DFT results

monoclinic zirconium(IV) oxide, Sr on the Zr site, charge -1, spin 1/2, about C1 symmetry, nucleus: Zr with 7 O at 1.98 to 2.34 Å, 2.11 Å from the atom with the most spin
functional: PBEsol on HSE06 geometries
remark: this charge is never the stable one
e²qQ/h (⁹¹Zr): -42.1 MHz
net unpaired spin inside the atomic Voronoi polyhedron: -0.010 electrons

HfZrO4 (hafnium zirconate) (Pc, monoclinic), F on the O site neighboring Sc on the Hf site, polar orthorhombic phase, Hf and Zr in alternate (001) planes, charge +1, spin 1/2, on the O site with 2 Hf and 1 Zr at a mean 2.11 Å, about C1 symmetry, nucleus: Zr with 7 O at 2.09 to 2.24 Å, 2.16 Å from the atom with the most spin
functional: r2SCAN on HSE06 geometries
remark: a lower, rearranged state exists
e²qQ/h (⁹¹Zr): 13.1 MHz
net unpaired spin inside the atomic Voronoi polyhedron: -0.014 electrons